Computed values

In3GaAlP5 [Cm] by GGA-PBEsol => computed E_gap 1.11 eV
monoclinic Al₇Ti [P2/m] by PBEsol+DMFT => computed E_gap 0.00 eV
Zr2N2Te [P63/mmc], -1% biaxial strain in the (0001) plane by HSE06 => computed E_gap 0.00 eV
MgLa2SnO6 [R-3], +2.4% uniaxial strain along [0001] by HISS => computed E_gap 7.18 eV